{"compound": "Rb2HgF6", "space_group": "Fm-3m", "method": "LDA", "average DOS within approximately ±0.2 eV of the Fermi level [states/eV per atom]": 0.847}
{"compound": "Zr3SiAs", "space_group": "Cmcm, orthorhombic", "method": "r2SCAN", "theoretical Eg [eV]": 0.00}
{"compound": "Ni5Al6", "space_group": "Immm", "method": "MS1", "remark": "doubtful: the average over energy may be far from the value at the Fermi level itself, and can even change the other way", "average DOS within approximately ±0.4 eV of the Fermi level [states/eV per atom]": 0.394}
{"compound": "Sn2TeSe6", "space_group": "P-31m, trigonal", "method": "HSE06+D3(BJ)", "theoretical minimum direct energy gap [eV]": 1.631}
{"compound": "C2H6Cd", "space_group": "P2_1/c, monoclinic", "method": "HSE06+D3(BJ)", "remark": "doubtful", "reciprocal of the direction-averaged inverse hole effective mass [m0]": 1.787}
{"compound": "Sr2CdO2I2", "space_group": "C2/m", "method": "LDA", "CBM effective mass [m0]": 0.31}
{"compound": "Mg4CsSbP2", "space_group": "P4/mmm, tetragonal", "method": "HSE06", "formation enthalpy [eV per atom]": -0.66}
{"compound": "ZnSnSSe", "space_group": "P63mc", "method": "revM11", "theoretical minimum direct energy gap [eV]": 5.380}
{"compound": "CaSr2BaS4", "space_group": "Cmmm, orthorhombic", "system": "(001) in-plane biaxial strain of -2%", "method": "HSE06", "theoretical Eg [eV]": 3.14}
{"compound": "Os3Nb", "space_group": "Pm-3m, cubic", "method": "PBEsol", "ν (Hill average)": 0.281, "longitudinal acoustic velocity (polycrystalline average) [km s⁻¹]": 5.685, "transverse wave speed cT in a polycrystalline solid [km s⁻¹]": 3.137, "elastic-constant Debye temperature TD [K]": 424.7}
{"compound": "FeKSe2", "space_group": "C2/c, monoclinic", "system": "(001) in-plane biaxial strain of -0.75%", "method": "HSE06", "magnetic moment per atom [μB per atom]": 0.00}
{"compound": "Ga3In2P4Sb", "space_group": "Cm, monoclinic", "system": "uniaxially strained by +1.2% along [010]", "method": "HSE06", "theoretical Eg [eV]": 1.48}
{"compound": "Al5PtNi2", "space_group": "Imm2, orthorhombic", "method": "HSE06", "theoretical Eg [eV]": 0.00}
{"compound": "MoKRbCl4Br2", "space_group": "C2, monoclinic", "system": "uniaxially strained by -1.2% along [001]", "method": "HISS", "maximum local spin moment [μ_B]": 1.569}
{"compound": "hcp Ru", "space_group": "P63/mmc", "system": "-1.6% biaxial strain in the (0001) plane", "method": "CHGNet 0.3.0 (machine-learned potential)", "remark": "without LO-TO splitting", "highest-frequency Γ mode without LO–TO splitting [cm⁻¹]": 89}
{"compound": "BiLaO3", "space_group": "C2/m, monoclinic", "method": "MACE-MPA-0 (machine-learned potential)", "volume [A^3/atom]": 18.8}